Calculated properties

crystal; system; theory; remark; result
pristine β-Si₃N₄(0001); band of the antisymmetric C-H stretch of CH2 bonded to C and N (one mode per cell) at the reacting site after the step Hf(NEtMe)4 → Hf(NEtMe)3* + NEtMe*, 1.5 nm² surface cell; GGA-PBEsol; "not checked against measurements; the product may have lower forms"; IIR per cell (E ⊥ surface) 15 km/mol
Si(100)-(2×1), with one H on each dimer atom; band of the symmetric C-H stretch of CH3 bonded to N (one mode per cell) at the reacting site after the step Si-H* + Hf(NEtMe)4 → Si-NEtMe* + HfH(NEtMe)3, 1.2 nm² cell; GGA-PBEsol; "not checked against measurements; the product may have lower forms; rough, from few k-points"; in-plane IR intensity per cell (x + y) 38 km/mol
amorphous SiO₂ surface model (OH coverage = 4.1 nm⁻²); "band of the O-H stretch of weakly hydrogen-bonded OH bonded to Si (the lower in wavenumber of 2 such; one mode per cell) at the reacting site before the step O-H* + O-MoCl4* → (O)2MoCl3* + HCl (earlier: MoCl5 binds at O-H and loses Cl as HCl), 1.5 nm² surface cell"; r2SCAN+rVV10; "not checked against measurements; one small patch, and a learned potential made the glass"; IIR per cell (E ⊥ surface) 120 km/mol
hydroxylated monoclinic HfO2(-111), with 2.3 terminal OH, 2.3 bridging OH and 2.3 H2O per nm²; "band of the bend of OH bonded to two Hf (mixed with the wag of OH2 bonded to Hf; bend of OH bonded to Hf; the lower in wavenumber of 2 such; 5 modes per cell), 1.3 nm² cell"; rev-vdW-DF2; not checked against measurements; IIR per cell (E ⊥ surface) 210 km/mol
Ge(100)-2×1 saturated with one OH and one H per dimer (OH groups aligned on one side of the row); "band of the torsion of CH3 bonded to C (mixed with the skeletal bend at N bonded to two C and Hf; 2 modes per cell) at the reacting site after the step O-H* + Hf(NEtMe)4 → O-Hf(NEtMe)3* + HNEtMe, 1.3 nm² surface cell"; r2SCAN+rVV10; "not checked against measurements; this method's intensities are noisy on Si and Ge, and weak ones by twofold or more; the product may have lower forms"; IIR per cell (E ⊥ surface) 3.7 km/mol
hydroxylated (0001) surface of α-Al₂O₃ at a bridging OH coverage of 15.3 nm⁻²; band of the antisymmetric C-H stretch of CH3 bonded to Si (4 modes per cell) at the reacting site after the step O-H* + SiMe2(NMe2)2 → O-SiMe2(NMe2)* + HNMe2, 1.4 nm² surface cell; GGA-PBEsol; "not checked against measurements; the product may have lower forms; rough, from few k-points"; in-plane IR intensity per cell (x + y) 26 km/mol
bare AlN(10-10); "band of the umbrella of CH3 bonded to N (mixed with the antisymmetric deformation of CH3 bonded to N; the lower in wavenumber of 2 such; one mode per cell) at the reacting site after the step SiMe3(NMe2) → SiMe3* + NMe2*, 0.9 nm² surface cell"; r2SCAN+rVV10; "not checked against measurements; the product may have lower forms"; IIR per cell (E ⊥ surface) 0.3 km/mol